First-principles data

When a (100)-oriented film of AlGa$_3$Zr$_3$ (thickness ≈ 10 Å, indices referred to the ordered cell) is calculated with DFT-LDA, the density of states N(E) averaged over approximately E$_F$ ± 0.2 eV is 0.474 states/eV per atom.
When the (110) surface of Zr4ZnIn (C2/m) (10.9 Å film) is calculated with r2SCAN meta-GGA, the density of states N(E) averaged over approximately E$_F$ ± 0.2 eV is 0.674 states/eV per atom.
When tetragonal In$_4$AgMg$_5$ (P4/mmm, tetragonal) is calculated with r²SCAN-L, the density of states N(E) averaged over approximately E$_F$ ± 0.2 eV is 0.379 states/eV per atom.
We ran DFT (PBEsol) on the (110) surface of Fe2Al (I41/amd) (7.6 Å film) and found that its density of states N(E) averaged over approximately E$_F$ ± 0.2 eV is 0.889 states/eV per atom, its spin polarization P close to the Fermi level is -52.27 % and its largest local spin magnetic moment μ$_{spin}$ is 2.573 μB.
We ran HSE12s on tetragonal MoW$_3$ (I4/mmm, tetragonal) and found that its density of states N(E) averaged over approximately E$_F$ ± 0.2 eV is 0.344 states/eV per atom.
We ran TM on a sheet of V2Se (P4/nmm) (2 layers) and found that its density of states N(E) averaged over approximately E$_F$ ± 0.2 eV is 0.825 states/eV per atom.
We ran optB86b-vdW on inverse Heusler AlCoFe$_2$(1 1 0) surface (9.9 Å thick film) and found that its density of states N(E) averaged over approximately E$_F$ ± 0.2 eV is 0.915 states/eV per atom, its spin polarization P close to the Fermi level is -42.32 % and its largest local spin magnetic moment μ$_{spin}$ is 2.506 μB.
When tetragonal GaNiRuV (I-4m2, tetragonal) is calculated with DFT-LDA, the density of states N(E) averaged over approximately E$_F$ ± 0.2 eV is 0.897 states/eV per atom and the mean Fermi speed is 1.679 10⁵ m/s.
We ran MS0 on cubic In$_3$Tm (Pm-3m, cubic) and found that its density of states N(E) averaged over approximately E$_F$ ± 0.2 eV is 2.018 states/eV per atom, its mean Fermi speed is 1.970 10⁵ m/s, its spin polarization P close to the Fermi level is -79.15 % and its largest local spin magnetic moment μ$_{spin}$ is 1.451 μB.
We ran HSEsol+SOC on tetragonal GaIr$_2$W (P4/mmm, tetragonal) and found that its density of states N(E) averaged over approximately E$_F$ ± 0.2 eV is 0.242 states/eV per atom and its mean Fermi speed is 8.377 10⁵ m/s.
When orthorhombic Ag$_3$Au$_4$ (Immm, orthorhombic) is calculated with r²SCAN+SOC, the density of states N(E) averaged over approximately E$_F$ ± 0.2 eV is 0.236 states/eV per atom.
We ran DFT (PBEsol) on the (10-10) surface of Mg3Sc3CuGe2 (P-62m) (18.1 Å film) and found that its density of states N(E) averaged over approximately E$_F$ ± 0.2 eV is 0.475 states/eV per atom.
When tetragonal Fe$_3$Ta$_2$Zr(1 1 0) surface (P4/mmm, tetragonal) (8.6 Å thick film) is calculated with r2SCAN meta-GGA, the density of states N(E) averaged over approximately E$_F$ ± 0.2 eV is 0.943 states/eV per atom, the spin polarization P close to the Fermi level is 5.36 % and the largest local spin magnetic moment μ$_{spin}$ is 2.112 μB.
We ran HSE06 hybrid DFT on Sc5IrNi4 (P4/mmm) and found that its density of states N(E) averaged over approximately E$_F$ ± 0.2 eV is 0.459 states/eV per atom.
We ran DFT-LDA on cubic AlMnCrTi(1 1 0) surface (F-43m, cubic) (4.2 Å thick film) (remark: doubtful) and found that its density of states N(E) averaged over approximately E$_F$ ± 0.2 eV is 1.266 states/eV per atom, its spin polarization P close to the Fermi level is -51.92 % and its largest local spin magnetic moment μ$_{spin}$ is 2.727 μB.
When the (001) surface of La9Ga4 (I4/m) (7.6 Å film) is calculated with HSE12s, the density of states N(E) averaged over approximately E$_F$ ± 0.2 eV is 1.046 states/eV per atom.
When cubic VCo (Pm-3m, cubic) is calculated with optB88-vdW, the density of states N(E) averaged over approximately E$_F$ ± 0.2 eV is 1.113 states/eV per atom, the mean Fermi speed is 2.578 10⁵ m/s, the spin polarization P close to the Fermi level is 69.13 % and the largest local spin magnetic moment μ$_{spin}$ is 1.145 μB.
We ran HSE06 hybrid DFT on the (100) surface of MoSi2-type Au2Al (I4/mmm) (8.3 Å film) and found that its density of states N(E) averaged over approximately E$_F$ ± 0.2 eV is 0.262 states/eV per atom.
We ran HSE06 hybrid DFT on cubic CrW (Pm-3m, cubic) and found that its density of states N(E) averaged over approximately E$_F$ ± 0.2 eV is 0.255 states/eV per atom and its mean Fermi speed is 6.058 10⁵ m/s.
When trigonal BiCuAuIn (P3m1, trigonal) is calculated with r2SCAN meta-GGA, the density of states N(E) averaged over approximately E$_F$ ± 0.2 eV is 0.321 states/eV per atom and the mean Fermi speed is 10.61 10⁵ m/s.
We ran DFT (PBEsol) on the (101) surface of Mg5Pt3 (I4/mcm) (11.7 Å film) (remark: doubtful) and found that its density of states N(E) averaged over approximately E$_F$ ± 0.2 eV is 0.436 states/eV per atom.
We ran DFT-LDA on cubic AlY(1 1 0) surface (Pm-3m, cubic) (7.6 Å thick film) and found that its density of states N(E) averaged over approximately E$_F$ ± 0.2 eV is 1.146 states/eV per atom.
When ErNiC2 (Amm2) is calculated with DFT (PBEsol), the density of states N(E) averaged over approximately E$_F$ ± 0.2 eV is 1.889 states/eV per atom, the mean Fermi speed is 0.596 10⁵ m/s, the spin polarization P close to the Fermi level is -88.03 % and the largest local spin magnetic moment μ$_{spin}$ is 2.574 μB.
When tetragonal Zn$_3$AuIr$_2$(1 1 0) surface (P4/mmm, tetragonal) (8.7 Å thick film) is calculated with r²SCAN+SOC, the density of states N(E) averaged over approximately E$_F$ ± 0.2 eV is 0.523 states/eV per atom.